SrAgCdF6 (C2) by r2SCAN shifted to the HSE06 gap => n (λ = 589 nm, E at 42° to c) 1.47, index of refraction at 44° to the a-axis for a wavelength of 589 nm 1.57, refractive index n along [010] at λ = 589 nm 1.61
SrMgRhZn2 (P4/mmm) by r2SCAN => mean atoms-in-molecules (AIM) charge on Sr 1.38 e, mean atoms-in-molecules (AIM) charge on Mg 1.24 e, mean atoms-in-molecules (AIM) charge on Rh -2.20 e, mean atoms-in-molecules (AIM) charge on Zn -0.21 e
K2Mo2O5(SeO3)2 (No. 62) by r2SCAN with spin–orbit coupling => spin splitting ΔE_VB 0.00 meV, valence-band spin-splitting coefficient α 0.00 eV Å, conduction-band spin splitting 0.00 meV, conduction band spin splitting parameter α_c 0.00 eV Å
Cs2Zr7CI18 (No. 148) by r2SCAN with spin–orbit coupling => spin splitting ΔE_VB 0.00 meV, valence-band spin-splitting coefficient α 0.00 eV Å, conduction-band spin splitting 0.00 meV, conduction band spin splitting parameter α_c 0.00 eV Å
SrAu10Ge2 (Fmmm) by r2SCAN => intraband plasma frequency 4.91 eV, Fermi-surface rms average of v_F 7.71 ×10⁵ m/s, resistivity–mean free path product (ρλ) 16.7 ×10⁻¹⁶ Ω m², ω_p,min 4.36 eV, ω_p,max 5.62 eV, ρλ along the most favorable axis 13.2 ×10⁻¹⁶ Ω m²
K6O3Cl (No. 11) by HSE06 => magnitude of the largest O magnetic moment within atomic spheres 0.49 μB
B4PoO8 (No. 15) by r2SCAN shifted to the HSE06 gap => direct absorption edge (α = 1 μm⁻¹) 5.61 eV, calculated offset of the absorption onset above the band gap 0.19 eV, direct absorption edge (α = 10 μm⁻¹) 5.91 eV, absorption coefficient at 589 nm from direct transitions 0.00 per μm, ideal PCE at 0.5 μm absorber thickness (direct transitions only) 0.0 %
Sr4AgIn12 (No. 229) by r2SCAN => cell volume per atom 27.6 Å3/atom